Computed values

At the hybrid DFT (HSE06) level, the N-for-O substitution in amorphous In-Zn oxide with 5 In to every 1 Zn (3-fold O site, pre-defect bonds to In of 2.04/2.11/2.15 Å) (remark: a learned potential made the glass; not checked against measurements, and a related check on crystals missed; one site in one model) shows a (+/−) CTL above the VBM of 1.17 eV.